Simulation summary

Task: estimate the SCAN result for BaYNO (P4/mmm).
Answer: electron effective mass 0.29 m_e

Task: estimate the DFT-PBEsol result for In₂Sc₃N₅ (C2/m).
Answer: volume 11.7 Å³/atom